| formula | space group | case | method | density of states within about 0.4 eV of the Fermi level [states/eV per atom] | spin polarisation near the Fermi level [%] | largest spin moment on one atom [μB] |
|---|---|---|---|---|---|---|
| Ti2Mn2Ir2GaSi | C222 | spins parallel | r2SCAN meta-GGA | 0.538 | -72.43 | 0.620 |